Computed values

According to DFT (r2SCAN), an In atom (bonded to 5 O; 2.88 Å from the defect) at interstitial H (charge +1; as a hydroxyl; nearest metals In at 2.5 Å, In at 2.7 Å, In at 2.7 Å, In at 2.8 Å and In at 2.9 Å) in amorphous In-Ga mixed oxide with a molar In-to-Ga ratio of 2:1 (remark: not checked against measurements; a learned potential made the glass; without the cell's charged background, about 0.2 eV higher per unit of positive charge; with the core hole its sign may differ) has an In 1s binding energy shift without final-state effects, relative to the In average in the defect-free film of 0.01 eV and a ΔE_B(In 1s, initial state) with respect to the same site in the defect-free cell of 0.14 eV. At the DFT (r2SCAN) level, an In atom (bonded to 6 O; 3.90 Å from the defect) at two interstitial H from a split H2 (charge 0; as one H on metal and a hydroxyl; the metals nearest to either H are In at 1.7 Å, Zn at 2.5 Å, Ga at 2.6 Å, In at 2.6 Å and Ga at 3.0 Å) in amorphous In-Ga-Zn-O (In:Ga:Zn = 2:1:1) (remark: not checked against measurements; a learned potential made the glass; the structure isn't a minimum in HSE06; with the core hole its sign may differ) shows an In 1s binding energy shift without final-state effects, relative to the In average in the defect-free film of -0.06 eV and a ΔE_B(In 1s, initial state) with respect to the same site in the defect-free cell of -0.14 eV. According to DFT (r2SCAN), an In atom (bonded to 5 O; 3.82 Å from the defect) at an O vacancy (charge +2; the missing O was bonded to 2 Ga and 1 Zn; nearest metals Zn at 2.1 Å, Ga at 2.3 Å, Ga at 2.9 Å, Ga at 3.0 Å and Zn at 3.7 Å) in amorphous In-Ga-Zn oxide (In:Ga:Zn = 1:2:1) (remark: not checked against measurements; a learned potential made the glass; without the cell's charged background, about 0.2 eV higher per unit of positive charge; with the core hole its sign may differ) has an In 1s binding energy shift without final-state effects, relative to the In average in the defect-free film of 0.11 eV and a ΔE_B(In 1s, initial state) with respect to the same site in the defect-free cell of 0.00 eV. According to DFT (r2SCAN), an In atom (bonded to 6 O; 3.03 Å from the defect) at an O vacancy with one H 3.7 Å away (charge -1; as H on metal; the missing O was bonded to 2 In and 2 Zn; the metals nearest to the vacant site are Zn at 1.8 Å, In at 2.0 Å, Zn at 2.3 Å, In at 2.7 Å and In at 3.4 Å) in amorphous In-Ga-Zn-O (In:Ga:Zn = 5:1:6) (remark: not checked against measurements; a learned potential made the glass; it may ionize in a larger cell; metals trap two of the electrons, and in HSE06 such forms are almost never as stable as charge +1; without the cell's charged background, about 0.2 eV higher per unit of positive charge; with the core hole its sign may differ) has an In 1s binding energy shift without final-state effects, relative to the In average in the defect-free film of 0.18 eV and a ΔE_B(In 1s, initial state) with respect to the same site in the defect-free cell of 0.01 eV. According to DFT (r2SCAN), an In atom (neighbours O at 2.06, 2.09, 2.20, 2.25, 2.30 and 2.31 Å; nearest metal Zn at 2.85 Å) in amorphous In-Zn mixed oxide with a molar In-to-Zn ratio of 1:5 (non-defective cell, melt-quench realization 3) (remark: not checked against measurements; a learned potential made the glass) has an In 1s binding energy shift without final-state effects, relative to the In average in the defect-free film of -0.34 eV. At the DFT (r2SCAN) level, an In atom (with a share of the trapped electrons; neighbours O at 2.10, 2.15, 2.20 and 2.30 Å; nearest metal In at 2.84 Å; 2.21 Å from the defect) at an O vacancy holding one H (charge -1; as H on metal; the missing O was bonded to 1 In, 1 Ga and 1 Zn; nearest metals Zn at 1.9 Å, Ga at 1.9 Å, In at 2.2 Å, Ga at 3.2 Å and In at 3.7 Å) in amorphous In-Ga-Zn oxide (In:Ga:Zn = 3:2:1) (remark: not checked against measurements; a learned potential made the glass; metals trap two of the electrons, and in HSE06 such forms are almost never as stable as charge +1; without the cell's charged background, about 0.2 eV higher per unit of positive charge; with the core hole its sign may differ) shows an In 1s binding energy shift without final-state effects, relative to the In average in the defect-free film of 0.16 eV and a ΔE_B(In 1s, initial state) with respect to the same site in the defect-free cell of 0.32 eV. At the DFT (r2SCAN) level, an In atom (neighbours O at 2.15, 2.24, 2.25, 2.26 and 2.33 Å; H at 1.77 Å; nearest metal Ga at 3.29 Å; 1.77 Å from the defect) at interstitial H (charge -1; as H on metal; nearest metals In at 1.8 Å, Ga at 2.3 Å, Ga at 2.5 Å, In at 3.0 Å and In at 3.1 Å) in amorphous In-Ga mixed oxide with a molar In-to-Ga ratio of 1:2 (remark: not checked against measurements; a learned potential made the glass; usually not the lowest form at this charge; without the cell's charged background, about 0.2 eV higher per unit of positive charge; with the core hole its sign may differ) shows an In 1s binding energy shift without final-state effects, relative to the In average in the defect-free film of 0.05 eV and a ΔE_B(In 1s, initial state) with respect to the same site in the defect-free cell of -0.58 eV. According to DFT (r2SCAN), an In atom (neighbours O at 2.02, 2.05, 2.07 and 2.16 Å; nearest metal Zn at 2.84 Å; 2.59 Å from the defect) at an O vacancy (charge +2; the missing O was bonded to 3 In and 1 Zn; nearest metals In at 2.5 Å, In at 2.6 Å, Zn at 2.7 Å, In at 2.9 Å and In at 3.4 Å) in amorphous In-Ga-Zn oxide (In:Ga:Zn = 3:1:1) (remark: not checked against measurements; a learned potential made the glass; without the cell's charged background, about 0.2 eV higher per unit of positive charge; with the core hole its sign may differ) has an In 1s binding energy shift without final-state effects, relative to the In average in the defect-free film of 0.58 eV and a ΔE_B(In 1s, initial state) with respect to the same site in the defect-free cell of 0.68 eV.